Simulation summary

NHNH_ads on ruthenium (10-15) by rev-vdW-DF2 -> shortest bond from adsorbate N to surface Ru 2.07 Å, N-H bond length within the adsorbate 1.03 Å, N-N bond length within the adsorbate 1.43 Å